DFT results

Q: What does PBEsol give for a single Hf adatom at an A-type step on Hf(0001)?
A: The minimum Hf distance at the step's foot is 2.88 Å and the unsigned Hirshfeld atomic spin moment at the foot of the step is 0.00 μB.